Formula; Symmetry; Case; Functional; Remark; Result
an adlayer of Cp on N/Ti-terminated TiN(100); -; 1.07 nm² cell; optB88-vdW//rev-vdW-DF2; not checked against measurements; "mean formation energy per adsorbate (0.9 per nm², against CH4(g) and H2(g)) 4.64 eV; mean formation energy per adsorbate (1.9 per nm², against CH4(g) and H2(g)) 4.60 eV; mean formation energy per adsorbate (2.8 per nm², against CH4(g) and H2(g)) 4.57 eV; mean formation energy per adsorbate (3.7 per nm², against CH4(g) and H2(g)) 4.96 eV"
pseudomorphic Ni on Au(110); -; -; PBEsol; "the same calculation in r2SCAN+rVV10 missed its lab check on wetting; two layers have merged into one denser, buckled layer; includes a change of the substrate itself; a form with a torn or sheared substrate is lower"; energy per atom to add monolayer 2 from the unstrained bulk metal 0.91 eV
α-quartz SiO2; P3221; interstitial Au, net spin 0 μB at charge +1 and 1 μB at charge 0; HSE06; one charge is never the lowest (negative U); "transition level above valence band (+1/0) 5.16 eV; transition level below conduction band (+1/0) 2.66 eV"
amorphous InGaZnO4 of low density (4.75 g/cm³); -; O atom (bonded to 2 In and 1 Zn at 1.89 to 2.12 Å), defect-free, quenched sample 4; r²SCAN; "such values missed their lab check; a learned potential made the glass"; "quadrupole coupling C_Q of ¹⁷O 5.42 MHz; field-gradient asymmetry η 0.52"
gaseous SiF2Br⁺; -; singlet, cation of: bromodifluorosilyl radical; ωB97X-D3(BJ); -; "Si-F distance (center to ligand) 1.534 Å; Si-Br distance 2.071 Å; smallest Br-Si-F angle 122 degrees; largest Br-Si-F angle 123 degrees; F-Si-F angle 115 degrees"
BCl₃ on amorphous Al₂O₃ bearing 7.2 nm⁻² F; -; coverage 0.90 per nm², reacted: split into BCl2 (on O) and Cl (on Al), 1 B-Cl bond opened; ωB97M-V//r2SCAN+rVV10; "not checked against measurements; one small patch, and a learned potential made the glass; the surface is metastable, as it has a lower form; other products may be lower"; reactive adsorption energy from the gas (negative if exothermic) -2.12 eV
the gas-phase reaction GeH3I → GeH2 + HI; -; -; r2SCAN-D4//PBE0-D3(BJ); "not checked against measurements; the saddle lies below the separated products"; activation enthalpy at 298 K (one step) 209.1 kJ/mol
gaseous ZnH(NEtMe); -; name: (ethylmethylamido)hydridozinc; binary-encounter-Bethe (BEB) theory on Hartree-Fock orbitals with an ωB97M-V threshold; not checked against measurements; "total electron-impact ionization cross section at 50 eV 12.8 Å²; total electron-impact ionization cross section at 70 eV 13.6 Å²; total electron-impact ionization cross section at 100 eV 13.4 Å²; total electron-impact ionization cross section at 200 eV 11.0 Å²; total electron-impact ionization cross section at 500 eV 6.75 Å²; total electron-impact ionization cross section at 1000 eV 4.21 Å²"
a 5-layer stack of WS2 in AbA BcB AbA BaB AbA stacking; -; sites lettered from the bottom, anions in capitals; LDA; not checked against measurements; "mean electrostatic potential at layer 2's atoms minus layer 1's (from the bottom) -65.7 mV; mean electrostatic potential at layer 3's atoms minus layer 2's (from the bottom) 76.6 mV; mean electrostatic potential at layer 4's atoms minus layer 3's (from the bottom) -0.3 mV; mean electrostatic potential at layer 5's atoms minus layer 4's (from the bottom) -11.8 mV"
surface dissociation step CH₂CHNH₂* + * → CH₂CHNH* + H* on Al/Ni-terminated NiAl(110); -; -; optB88-vdW//rev-vdW-DF2; the same calculation in rev-vdW-DF2 missed its lab check; "activation barrier from the adsorbed reactant 0.88 eV; energy of the transition state relative to the gas-phase reactant 0.08 eV"
the reaction Rh(acac)* + H* → Rh* + Hacac* on Al/Rh-terminated RhAl(110); -; Hacac: acetylacetone (enol), acac: acetylacetonate; harmonic transition-state theory on rev-vdW-DF2; "this method missed its lab check on barriers; a much lower path may exist; an earlier saddle may be higher"; "log10 of the forward rate constant in s⁻¹ (200 °C, per site at unit coverages) -4.4; log10 of the forward rate constant in s⁻¹ (300 °C, per site at unit coverages) -1.2; log10 of the forward rate constant in s⁻¹ (400 °C, per site at unit coverages) 1.1; log10 of the backward rate constant in s⁻¹ (300 °C, per site at unit coverages) 8.9"
gas-phase reaction Zr(NEt2)(OMe)3 → ZrH(OMe)3 + EtN=CHMe; -; -; ωB97M-V//PBE0-D3(BJ); not checked against measurements; "reaction enthalpy at 298 K 166.0 kJ/mol; Gibbs energy of reaction at 298 K and 1 bar 113 kJ/mol; Gibbs energy of reaction at 500 K and 1 bar 74 kJ/mol; Gibbs energy of reaction at 700 K and 1 bar 34 kJ/mol"
amorphous phase of In-Ga-Zn-O with 1:3:2 cation stoichiometry; -; "O atom (bonded to 2 In, 1 Ga and 1 Zn; 2.69 Å from the defect) at interstitial H (charge -1; as a hydroxyl; nearest metals Zn at 2.4 Å, In at 2.7 Å, Ga at 2.7 Å, Zn at 2.7 Å and In at 2.8 Å)"; r²SCAN; "such values missed their lab check; a learned potential made the glass; metals trap two of the electrons, and in HSE06 such forms are almost never as stable as charge +1; includes a lasting rearrangement of the glass; the sign means little, as η is near 1"; "quadrupole coupling C_Q of ¹⁷O 3.09 MHz; field-gradient asymmetry η 0.91"
gas-phase dissociative electron attachment e⁻ + S(OH)(OiPr) → S(OH)⁻ + OiPr; -; -; PBE0-D3(BJ)//ωB97X-D3(BJ); not checked against measurements; thermochemical threshold energy at 0 K 1.22 eV
Si dangling bond back-bonded to three Si atoms near the HfO₂/Si(001) interface; -; in the silicon layer, 0.7 Å away from interface 2 with HfO₂, bottom (001) face; HSE06; "one site in one model; this method failed its lab check"; effective correlation energy U (charge 0) 0.16 eV
adsorbed MoF₆ + adsorbed Si → adsorbed MoF₅ + adsorbed SiF on Si-terminated Mo₅Si₃(110); -; -; optB88-vdW//rev-vdW-DF2; "the same calculation in rev-vdW-DF2 missed its lab check; the saddle is only one stage's, and another may be higher; DFT didn't follow the whole path"; activation barrier from the separately adsorbed reactants 0.41 eV
clean (110) surface of GaAs; -; "surface As atom (bonded to Ga, and to 2 O of the adsorbate; 1.4 Å above the adsorbate-free surface's top heavy atom) beside reacted O3 (split into O2 (on As and Ga) and O (on Ga)), surface coverage 0.74 nm⁻²"; r2SCAN on r2SCAN+rVV10 geometries; "other products may be lower; less sure, as electrons probably drifted into a level that the hole pulls down"; Bader charge of As (with the core hole, counting its charge) 0.68 e
the reaction CH3N(C)CH2* → CH3NC* + CH2* on Mo(110); -; -; harmonic transition-state theory on r2SCAN+rVV10//rev-vdW-DF2; the same calculation in rev-vdW-DF2 missed its lab check on barriers; "log10 of the forward rate constant in s⁻¹ (200 °C) 7.7; log10 of the forward rate constant in s⁻¹ (300 °C) 8.8; log10 of the forward rate constant in s⁻¹ (400 °C) 9.5; log10 of the backward rate constant in s⁻¹ (300 °C, per site at unit coverages) -3.3"
slab model of the orthorhombic Pca21 HfO₂ (001) surface (free-standing, 6 cation layers); -; polar axis c, 1×2 cell, with 2 × (OH⁻ added on the positive face and H⁺ added on the negative face), doped with 1 La for Hf and 1 interstitial H per 52 Å² cell, dopants in the outermost cation layer at the polarization's positive face; r2SCAN+rVV10; "not checked against measurements; includes a lasting rearrangement of the host"; solution energy (taking up hexagonal La2O3 and H2O and giving off monoclinic HfO2) -1.992 eV per La
ZnEt2 adsorbed on amorphous Si3N4 with 4.3 NH2 and 4.3 NH per nm²; -; coverage 0.43 per nm², intact; r2SCAN+rVV10; "one small patch, and a learned potential made the glass; the surface is metastable, as it has a lower form"; "net Bader charge on the adsorbate -0.14 e; vacuum level shift on adsorption 0.56 eV"
InF₃(011̄2) slab; -; reaction In* + 3 F* + 3 CH4(g) → In vacancy + In(CH3)3(g) + 3 HF(g) at a top In atom (originally bonded to 6 F), periodic surface cell, 1.17 nm² in area; RPBE//r2SCAN+rVV10; r2SCAN+rVV10 missed its lab check on which materials etch; overall reaction energy per atom removed 5.97 eV
AlMe3 adsorbed on Ge(100)-(2×1), with one Cl on each dimer atom; -; coverage 0.78 per nm², intact; r2SCAN+rVV10; "not checked against measurements; counts from the monomer, though the vapour can be largely dimers; at best metastable, as a reacted form is lower in r2SCAN+rVV10"; adsorption energy (negative if bound) -0.40 eV
(Mg, Zr)-codoped w-AlN with Mg on 8.33% and Zr on 8.33% of cation sites; -; (0001) film, +1% biaxial strain, one Al₄₀Mg₄Zr₄N₄₈ SQS, single-domain; PBEsol; not checked against measurements; "piezoelectric constant e33 2.28 C/m²; piezoelectric constant e31 -0.66 C/m²; piezoelectric constant e15 -0.27 C/m²; piezoelectric constant e31,f of a clamped film -1.69 C/m²"
amorphous In-Ga-Zn oxide (In:Ga:Zn = 5:1:3); -; "In atom (bonded to 6 O; 2.93 Å from the defect) at interstitial H (charge -1; as a hydroxyl; nearest metals Zn at 2.4 Å, In at 2.5 Å, In at 2.6 Å, In at 2.9 Å and In at 3.1 Å)"; LAK on r2SCAN geometries; "such values missed their lab check, which had only other elements; a learned potential made the glass; it may ionize in a larger cell; metals trap two of the electrons, and in HSE06 such forms are almost never as stable as charge +1; includes a lasting rearrangement of the glass"; quadrupole coupling C_Q of ¹¹⁵In 115 MHz